r2SCAN predicts that YMgGa6 (No. 123) has an average Bader charge of Y of 1.50 e, an average Bader charge of Mg of 1.61 e and an average Bader charge of Ga of -0.52 e.
r2SCAN+rVV10 predicts that C6H4CaN2O5 (No. 14) has an average Bader charge of Ca of 1.67 e, an average Bader charge of C of 0.98 e, an average Bader charge of O of -1.29 e, an average Bader charge of N of -1.30 e and an average Bader charge of H of 0.38 e.